DFT results

elementary step SiH(CH<sub>3</sub>)<sub>3</sub>* → SiH(CH<sub>3</sub>)<sub>2</sub>* + CH<sub>3</sub>* on Ir(111) in the presence of 7.8 preadsorbed CH<sub>3</sub> per nm², supercell area of 1.03 nm² by harmonic transition-state theory on r2SCAN+rVV10//rev-vdW-DF2 (remark: the same calculation in rev-vdW-DF2 missed its lab check on clean surfaces' barriers; only an estimate, as no saddle converged; may be too fast, as any rise to the separated fragments isn't counted) => log10 of the forward rate constant in s⁻¹ (200 °C) -18.6, log10 of the forward rate constant in s⁻¹ (300 °C) -13.5, log10 of the forward rate constant in s⁻¹ (400 °C) -9.8, log10 of the reaction probability per collision from the gas (300 °C, if the layer doesn't block it) -26.0
reaction Ru(CH2CHCHCH2)(PhEt)* → Ru(PhEt)* + CH2CHCHCH2* on Ru(0001) precovered with 3.8 NH per nm², 1.59 nm² cell, PhEt: ethylbenzene by harmonic transition-state theory on r2SCAN+rVV10//rev-vdW-DF2 (remark: the same calculation in rev-vdW-DF2 missed its lab check on clean surfaces' barriers; a bond is so stretched that an adsorbate may be little more than its pieces; the barrier may be far too high, as the path may not begin at the reactant's lowest pose; DFT didn't follow the whole path; may be too fast, as any rise to the separated fragments isn't counted) => log10 of the forward rate constant in s⁻¹ (200 °C) 3.0, log10 of the forward rate constant in s⁻¹ (300 °C) 4.7, log10 of the forward rate constant in s⁻¹ (400 °C) 5.9